- ordered InP₀.₅Sb₀.₅ (space group R3m): DFT-LDA volume 29.2 Å³/atom
- Y₃Co₂Ga (space group P4/mmm), under biaxial strain of -1.5% in the (001) plane: DFT (r2SCAN) (remark: without LO-TO splitting) highest Γ-point phonon frequency 188 1/cm